Calculated properties

With PW91, we obtain for BAs (P3m1) (remark: doubtful) an orientationally averaged effective hole mass (harmonic average) of 0.283 m_0.

Calculations on an atomically thin sheet of alpha-ZrNI (Pmmn, No. 59) (2 layers thick) with r2SCAN+D3(BJ) yield an orientationally averaged effective hole mass (harmonic average) of 0.317 m_0.

Calculations on Sb<sub>4</sub>SeS<sub>3</sub>I<sub>4</sub> (Pm, No. 6) with PBE+D3(BJ) yield an orientationally averaged effective hole mass (harmonic average) of 1.037 m_0 and an alloy formation enthalpy from the Pnma parent compounds SbSeI and SbSI of 1.872 meV/atom.

With LDA, we obtain for InAlO<sub>3</sub> (Cm, No. 8) (remark: doubtful) an orientationally averaged effective hole mass (harmonic average) of 2.734 m_0.